r2SCAN + T-matrix and Boltzmann transport predicts that the Cl_O defect in monoclinic gallium sesquioxide (O site (CN = 3, two octahedral Ga neighbors), defect charge +1, defect density 1e20 cm^-3, carrier scattering of phonons excluded, mean over crystal directions) (remark: this method missed its lab check on dopants that give free carriers) has a lattice thermal conductivity at 300 K (with only the defect's mass change) of 18.5 W/(m K).
RPBE at r2SCAN's lattice predicts that the (Si_Hf + Si_Hf) complex in hafnium(IV) oxide (space group Pca21, #29) (charge 0, C1 symmetry, local vibrational mode: the highest of 2 found about its light atoms, mostly of atoms other than the defect's Si and Si) (remark: its lab check passed, but had no case like this) has a harmonic wavenumber (96-site cell) of 837 cm-1.
harmonic transition-state theory on RPBE//rev-vdW-DF2 gives the dissociation of adsorbed CH3C(CH)N into adsorbed CH3C(C)N and H on Co(0001) a log10 of the forward rate constant in s⁻¹ (200 °C) of 6.2, a log10 of the forward rate constant in s⁻¹ (300 °C) of 7.4, a log10 of the forward rate constant in s⁻¹ (400 °C) of 8.3 and a log10 of the backward rate constant in s⁻¹ (300 °C, per site at unit coverages) of 7.9.
optB88-vdW//rev-vdW-DF2 predicts that Ru/Si-terminated CsCl-structured RuSi(110) with adsorbed cyclo[C(CH2CH3)(SiI3)CHCHCHCH] (remark: the same calculation in rev-vdW-DF2 missed its lab check on binding energies) has a harmonic free energy of adsorption at 10 Pa (200 °C) of -0.01 eV, a harmonic free energy of adsorption at 10 Pa (300 °C) of 0.28 eV and a harmonic free energy of adsorption at 10 Pa (400 °C) of 0.56 eV.
RPBE//rev-vdW-DF2 gives cyclo-C(CHCH)CHCHCHCH_ads at the Al/Co-terminated CoAl(110) surface (remark: the same calculation in rev-vdW-DF2 missed its lab check) a formation energy (against CH4(g) and H2(g)) of 9.02 eV.
transition-state theory on rev-vdW-DF2//r2SCAN+rVV10 gives the etch step *NbBr + *Br → NbBr2(g) (the Nb is an adatom, and takes Br from the terrace) on Nb(110) with 3.3 Br per nm² on its terrace (1.23 nm² cell) (remark: not checked against measurements; the products lie above the transition state) a log10 of the rate constant of crossing the barrier in s⁻¹ (25 °C) of 11.6, a log10 of the rate constant of crossing the barrier in s⁻¹ (250 °C) of 11.8 and a log10 of the rate constant of crossing the barrier in s⁻¹ (600 °C) of 12.0.
HSE06 (partly with r2SCAN force constants) + T-matrix and Boltzmann transport predicts that the Gd_Ga defect in zinc-blende gallium monoarsenide (zero net charge) (remark: the same calculation in r2SCAN missed its lab check; from a small supercell, whose images affect the defect strongly) has a lattice thermal conductivity at 300 K (1e17 defects/cm³) of 45.9 W/(m K), a lattice thermal conductivity at 300 K (1e18 defects/cm³) of 43.9 W/(m K), a lattice thermal conductivity at 300 K (1e19 defects/cm³) of 35.9 W/(m K), a lattice thermal conductivity at 300 K (1e20 defects/cm³) of 20.6 W/(m K) and a lattice thermal conductivity at 300 K (1e21 defects/cm³) of 8.02 W/(m K).
transition-state theory on HSE06-D3(BJ)//r2SCAN+rVV10 predicts that the reaction O-H* + ZrCl4 → O-ZrCl3* + HCl (first ligand exchange) on hydroxyl-terminated α-Al2O3(0001), 15.3 bridging OH per nm² (A = 1.37 nm² per surface cell) (remark: r2SCAN+rVV10 missed its lab check on barriers) has a log10 of the rate constant of crossing the barrier in s⁻¹ (from the adsorbed state, 100 °C) of -1.3, a log10 of the rate constant of crossing the barrier in s⁻¹ (from the adsorbed state, 200 °C) of 1.8, a log10 of the rate constant of crossing the barrier in s⁻¹ (from the adsorbed state, 300 °C) of 3.8 and a log10 of the rate constant of crossing the barrier in s⁻¹ (from the adsorbed state, 400 °C) of 5.2.
DFT (r2SCAN) gives Sc-doped, O-deficient Pca2_1 HfO2 with Sc on 6.25% of cation sites and O vacancies on 1.56% (charge-compensating) plus 1.56% (uncompensated) of the O sites (0 GPa, one Hf30Sc2O62 quasirandom supercell, spatially uniform +P to −P switching, cross-plane oxygen motion through Pbcm) (remark: the same calculation in r2SCAN+rVV10 missed its lab check; real films switch at far lower fields) an intrinsic coercive field from the path's steepest slope (forward) of 19.4 MV/cm and an intrinsic coercive field from the path's steepest slope (backward) of 18.1 MV/cm.
PBE0-D3(BJ)//ωB97X-D3(BJ) gives dissociative electron attachment to gas-phase MnOCl2 yielding MnOCl⁻ + Cl (remark: not checked against measurements; the double hybrid and the other functionals disagree) a thermochemical threshold energy at 0 K of 0.26 eV.
DFT (LDA) predicts that TiO2 in the rutile structure with O partially replaced by N and F (1 and 1, respectively, in 16 formula units) (lowest arrangement found, stress-free, space group Fmm2, the ideal rutile cell's axes a ≤ b) (remark: the same calculation in PBEsol on the r2SCAN+rVV10 structure missed its lab check) has an optical permittivity along a of 7.32, an optical permittivity along b of 7.32 and an optical permittivity along c of 8.66.
RPBE//r2SCAN+rVV10 predicts that the reaction GaCl2* + F* + HCl(g) → GaCl3* + HF(g) at a top Ga atom (originally bonded to 5 F) on GaF3(01-12) at its fivefold site (2.01 nm² cell) (remark: not checked against measurements; a state may be metastable) has a reaction energy of the ligand's uptake of -0.14 eV.
HSE06 on r2SCAN geometries gives an In atom (bonded to 5 O; 3.99 Å from the defect) at an O vacancy (charge +2; the missing O was bonded to 2 Ga and 1 Zn; nearest metals Zn at 2.3 Å, Ga at 2.5 Å, Ga at 2.7 Å, In at 3.3 Å and Ga at 3.8 Å) in amorphous InGaZnO4 of low density (5.24 g/cm³) (remark: such values missed their lab check, which had only other elements; a learned potential made the glass; includes a lasting rearrangement of the glass; the sign means little, as η is near 1) a quadrupole coupling C_Q of ¹¹⁵In of -281 MHz.
RPBE gives pseudomorphic Al on W(110) (remark: the same calculation in r2SCAN+rVV10 missed its lab check on wetting) an energy per atom to add monolayer 1 from the unstrained bulk metal (negative if it wets) of -0.80 eV, an energy per atom to add monolayer 2 from the unstrained bulk metal of -0.17 eV, an energy per atom to add monolayer 3 from the unstrained bulk metal of 0.06 eV, a change in surface energy from the first monolayer, against the bulk metal of -1.78 J/m², a binding energy per atom of the first monolayer against free atoms (positive if bound) of 3.96 eV and an energy per atom to bury the first monolayer under the substrate's top layer of 0.97 eV.
rev-vdW-DF2 on r2SCAN+rVV10 geometries gives the reaction Si-O + HF → Si-F + H-O of one molecule with one Si-O bond in amorphous Al2SiO5 (at one 1.58 Å bond picked for a low transition state, with the attacked Si bonded to 4 O, and the leaving O to 1 Si and 1 Al at an angle of 142° to the bond) (remark: the same calculation in r2SCAN+rVV10 missed its lab check on reaction energies; a learned potential made the glass; other bonds change too; the search is unsure in glasses with a metal; the attacked bond doesn't fully break) a reaction energy (from the free gas and the empty glass, negative if favourable) of -0.33 eV.
optB88-vdW//rev-vdW-DF2 gives the reaction Rh(CH2CHCH2)(CO)2* → Rh(CH2CHCH2)(CO)* + CO* on Al/Rh-terminated RhAl(110) (remark: the same calculation in rev-vdW-DF2 missed its lab check) an activation barrier from the adsorbed reactant of 0.26 eV and an energy of the transition state relative to the gas-phase reactant of -2.63 eV.
r2SCAN+rVV10 predicts that the reaction Si-N + H2S → Si-SH + H-N of one molecule with one Si-N bond in amorphous Si3N4 (at one 1.78 Å bond picked for a low transition state, with the attacked Si bonded to 4 N, and the leaving N to 3 Si at angles of 116° and 125° to the bond, before the molecule comes) (remark: a learned potential made the glass) has a Bader charge of the attacked Si of 3.06 e and a Bader charge of the leaving N of -2.30 e.
PBEsol ΔSCF on r2SCAN+rVV10 geometries gives a C atom (in C5MoO5; bonded to O and Mo; one of 5 alike) of reacted Mo(CO)6 (split into C5MoO5 (on Si) and CO (on Si)) on unpassivated silicon (100) in the p(2×2) tilted-dimer structure (adsorbed at an areal density of 0.85/nm²) (remark: its lab check passed, but had no case like this; other products may be lower; less sure, as electrons probably drifted into a level that the hole pulls down) a core-level C 1s binding energy (from the vacuum level of the adsorbate-free surface, calibrated to one measured line) of 291.74 eV.
LAK on r2SCAN geometries gives a Ga atom (bonded to 4 O; 3.80 Å from the defect) at an O vacancy holding one H (charge -1; as H on metal; the missing O was bonded to 1 In, 2 Ga and 1 Zn; nearest metals Zn at 1.5 Å, Ga at 1.8 Å, Ga at 2.1 Å, Zn at 2.6 Å and In at 3.6 Å) in amorphous In-Ga-Zn-O (In:Ga:Zn = 2:3:1) (remark: such values missed their lab check; a learned potential made the glass; metals trap two of the electrons, and in HSE06 such forms are almost never as stable as charge +1) a quadrupole coupling C_Q of ⁷¹Ga of 17.0 MHz.
PBEsol ΔSCF on r2SCAN geometries predicts that the (H_i + Vac_N) complex in cubic boron nitride (charge 0, atom: B with 1 H at 1.11 Å and 3 N at 1.54 Å, 1.1 Å from the defect) (remark: such values missed their lab check, which had only other elements) has a core-level B 1s binding-energy shift (relative to the perfect crystal) of -2.42 eV.
ωB97M-V//ωB97X-D3(BJ) predicts that gaseous Ga(CF3) (name: (trifluoromethyl)gallium) has a root-mean-square radius of the orbital emptied by vertical ionization of 1.9 Å.
ωB97M-V/SMD//B3LYP-D4 gives the second transition state (TS2) on the pathway in which HF2⁻ attacks SiHF2-GeH3 (a cluster representing SiGe) in water and breaks its Si–Ge bond (3 further explicit waters, etchant at 1 mol/L, associative path; at this point: Si-F forms and H transfer) a Si-Ge Wiberg bond order (bond to the leaving group) of 0.83, an intrinsic atomic orbital charge on the central Si of 1.43 e, an intrinsic atomic orbital charge on the leaving Ge of 0.09 e and a Si-F Wiberg bond order (forming bond) of 0.18.
RPBE ΔSCF on r2SCAN+rVV10 geometries gives a Sn atom (bonded to 4 N, and to Ni of the surface) of intact adsorbed Sn(NMe2)4 on bare NiAl(110) (coverage 1.08 per nm²) (remark: not checked against measurements; partly dissociated, with a bond stretched by over 18%) a core-level Sn 3d5/2 binding-energy shift (relative to Sn bonded to 4 N in gaseous Sn(NMe2)4, after adding the adsorbate-free surface's work function) of -0.93 eV.
RPBE gives O diffusion along the Σ5 (210)[001] symmetric tilt grain boundary in fcc Rh (remark: the same calculation in r2SCAN missed its lab check) a segregation energy from its most stable site in bulk Rh (negative if bound) of -1.37 eV.
PBEsol (partly with r2SCAN force constants) + T-matrix and Boltzmann transport gives the Ti_Al defect in 2H-aluminium nitride (neutral spin-1/2 defects at 1×10²⁰ cm⁻³, direction-averaged) (remark: the same calculation in r2SCAN missed its lab check; leaves out scattering by the defect's spin or reorientation; the force constants are rough; sensitive to a small gap between the defect's levels) a reduction of the lattice thermal conductivity at 300 K of 54 % and an added thermal resistivity at 300 K of 3.8 m K/kW.
harmonic transition-state theory on optB88-vdW//rev-vdW-DF2 predicts that the reaction Cu(P(CH3)3)(acac)* → Cu(acac)* + P(CH3)3* on Al-terminated θ-CuAl2(001) (acac: acetylacetonate) (remark: the same calculation in rev-vdW-DF2 missed its lab check on barriers; the barrier may be far too high, as the path may not begin at the reactant's lowest pose) has a log10 of the reaction probability per collision from the gas (300 °C) of 0.0.
a mean-field microkinetic model on rev-vdW-DF2 (worse than guessing on published processes) predicts that thermal ALD of RuAl on Al-terminated RuAl(100) from Ru(tmm)(CO)3, then Al(CH3)3, then H2 (doses: 10 Pa for 2 s then 100 Pa for 10 s then 100 Pa for 10 s, with 5 s purges, tmm: trimethylenemethane) (remark: this model missed its lab check; growth from the precursor alone may be false; the model has no sink for the precursor's carbon, so any that stays limits growth; no growth of RuAl, with solid C favoured; that may be false, as this functional puts deposition too far uphill) has a net Al growth per cycle (100 °C) of 0.00 atoms/nm², a net Ru growth per cycle (100 °C) of 0.00 atoms/nm², a net Al growth per cycle (200 °C) of 0.00 atoms/nm² and a net Ru growth per cycle (200 °C) of 0.00 atoms/nm².
RPBE//rev-vdW-DF2 gives the reaction Ir(MeCp)(cod)* → Ir(cyclo[C(CH2)CHCHCHCH])(cod)* + H* on Ir(111) precovered with 0.6 (MeCp) per nm² (1.61 nm² cell, cod: 1,5-cyclooctadiene) (remark: the reactant is unbound in this method, so this means little) an activation barrier from the adsorbed reactant of 0.83 eV.
harmonic transition-state theory on RPBE//rev-vdW-DF2 gives the reaction SiF3N(CH3)2* → N(CH3)2* + SiF3* on Si-terminated C49-TiSi2(021) (axes a < c < b) (remark: DFT didn't follow the whole path; the reactant is unbound in this method, so this means little) a log10 of the forward rate constant in s⁻¹ (200 °C) of -3.1, a log10 of the forward rate constant in s⁻¹ (300 °C) of -0.7 and a log10 of the forward rate constant in s⁻¹ (400 °C) of 0.9.
r2SCAN+rVV10//rev-vdW-DF2 predicts that the reaction CNH* → NH* + C* on Si-terminated TiSi(210) (axes b < c < a) (remark: not checked against measurements; the surface itself rearranges) has a reaction energy (each species adsorbed separately) of -0.55 eV.
r2SCAN+rVV10 predicts that initially bare Ru(0001), after adsorbing 1.3 H per nm² (0.76 nm² cell) (remark: this method missed its lab check on level shifts) has a work function of 5.10 eV and a change in work function from the unmodified surface of 0.02 eV.
DFT (PBEsol) gives the Cl_Si defect in cobalt monosilicide (space group P213, #198) (remark: not checked against measurements) a formation energy relative to that of Cl's most stable site (extreme Co-rich limit, where a native defect costs no energy) of 0.00 eV, a formation energy relative to that of Cl's most stable site (extreme Si-rich limit, where a native defect costs no energy) of 0.15 eV and a formation energy relative to that of Cl's most stable site (chemical potentials midway between their two extremes) of 0.00 eV.